Calculated properties

When wurtzite ZnO with Cd on 25% of the cation sites ((0001) film at 0% biaxial strain, one quasi-random Zn36Cd12O48 cell) is calculated with DFT (LDA) (remark: the same calculation in r2SCAN+rVV10 missed its lab check; the gap is narrow, which makes responses unsure), the electronic dielectric constant in the basal plane is 6.52 and the optical dielectric constant along the c-axis is 6.30.